compound	space group	case	theory	remark	result
amorphous In-Ga-Zn oxide (In:Ga:Zn = 4:1:1)	-	O atom (bonded to 2 In and 2 Zn; 3.39 Å from the defect) at interstitial H (charge -1; as H on metal; nearest metals Zn at 1.7 Å, In at 2.1 Å, Ga at 2.2 Å, In at 3.2 Å and In at 3.7 Å)	LAK on r²SCAN geometries	such values missed their lab check; a learned potential made the glass; usually not the lowest form at this charge; includes a lasting rearrangement of the glass	NQCC C_Q for ¹⁷O -1.17 MHz
SiClF₂* → SiClF* + F* on the Si-terminated tetragonal MoSi₂(112) surface	-	-	rev-vdW-DF2	not checked against measurements	reaction energy E_rxn, non-interacting separate adsorbates -0.10 eV
surface reaction Al(CH₃)₃(a) → Al(CH₃)₂(a) + CH₃(a) on Al-terminated θ-CuAl₂(001) with a pre-existing CH₃ adlayer of density 6.8 nm⁻²	-	1.46 nm² cell	r²SCAN+rVV10//rev-vdW-DF2	this method puts whole depositions too far uphill; the surface itself rearranges; the layer rearranges into a higher form than its reference, and a lower one may exist	reaction energy E_rxn, non-interacting separate adsorbates 0.18 eV
amorphous In-Ga-Zn oxide (In:Ga:Zn = 5:1:3)	-	In atom (bonded to 6 O; 3.40 Å from the defect) at interstitial H (charge -1; as H on metal; nearest metals In at 1.8 Å, In at 2.3 Å, In at 2.4 Å, Zn at 2.7 Å and In at 3.4 Å)	HSE06 on r²SCAN geometries	such values missed their lab check, which had only other elements; a learned potential made the glass; usually not the lowest form at this charge; includes a lasting rearrangement of the glass	¹¹⁵In quadrupole coupling C_Q (eQV_zz/h) -156 MHz
a-HfO₂ with 6.7 F/nm²	-	reaction Hf* + F* + Hhfac(g) → Hf(hfac)* + HF(g) at a top Hf atom (originally bonded to 5 F and 1 O), 1.19 nm² cell	ωB97M-V//r²SCAN+rVV10	not checked against measurements; a state may be metastable; one patch of a glass that a learned potential made; the surface is metastable, as it has a lower form	ligand uptake energy (negative = exothermic) -0.67 eV
clean (100) surface of TiN	-	reaction Mo(C6H6)2 → C12H11Mo* + H* (by C-H scission, on the surface's metal atoms), 1.16 nm² cell, gas at 10 Pa	transition-state theory on r²SCAN+rVV10	this method missed its lab check on sticking probabilities; a structure isn't fully relaxed	log₁₀ of the net reaction rate per surface site (s⁻¹) at 150 °C, side reactions ignored -3.0; log₁₀ of the net reaction rate per surface site (s⁻¹) at 250 °C, side reactions ignored -2.4; log₁₀ of the net reaction rate per surface site (s⁻¹) at 350 °C, side reactions ignored -1.9; log₁₀ of the net reaction rate per surface site (s⁻¹) at 450 °C, side reactions ignored -1.6
boron monophosphide (BP)	F-43m, #216	positive Frank partial dislocation, Burgers vector 1/3⟨111⟩, line along ⟨110⟩, fault plane (111), lowest core structure found, dipole array with cores 16 Å apart	r2SCAN	not checked against measurements; the cell has little or no gap, so it may not be converged	min. bond angle (P core) 80 deg; largest bond angle in the P core 144 deg
breakdown of Al(CH₃)₃ already adsorbed on Al/Sc-terminated Al₃Sc(111) into Al(CH₃)₂* and CH₃*	-	-	RPBE//rev-vdW-DF2	this method puts whole depositions too far uphill	reaction energy E_rxn, non-interacting separate adsorbates -0.28 eV
H at the Σ5 (310)[001] symmetric tilt grain boundary in bcc Mo	-	1.27 solute atoms per nm²	r2SCAN	this method missed its lab check	segregation energy at the most stable site, relative to the most stable site in bulk Mo (negative = bound) -0.77 eV
bare Cu(100) surface	-	ordered monolayer of the carboxylic acid C19H38O2 (R-COOH → RCOO* + ½ H2, R = octadecyl), 4.51 molecules per nm², 2 per cell	BEEF-vdW on rev-vdW-DF2 geometries	not checked against measurements	average reaction energy per adsorbate (uncoated surface and gas as reference, negative = favourable) -2.01 eV; substrate workfunction (WF) before SAM deposition 4.73 eV
the gas-phase reaction Ba(NMe2)2 → Ba(NMe2) + NMe2	-	-	a collision-limit estimate on ωB97M(2)//PBE0-D3(BJ)	not checked against measurements	common logarithm of an upper bound on the high-pressure-limit rate constant in s⁻¹ at 200 °C -8.9; common logarithm of an upper bound on the high-pressure-limit rate constant in s⁻¹ at 300 °C -4.0; common logarithm of an upper bound on the high-pressure-limit rate constant in s⁻¹ at 400 °C -0.6
RuO₄ on non-crystalline Si₃N₄ with surface densities of 4.3 NH₂ and 4.3 NH per nm²	-	coverage 0.86 per nm², intact	ωB97M-V//r²SCAN+rVV10	not checked against measurements; one small patch, and a learned potential made the glass; the surface is metastable, as it has a lower form; a bond of the surface opens	E_slab+ads − E_slab − E_ads,free -2.09 eV